Q: What does the study of a magnetic slab (r2SCAN) give for HfTaMn2Co4Sb4 [I-4] (face: (1 1 0))?
A: The rise of the most magnetic element's moment at the face is 0.05 μB.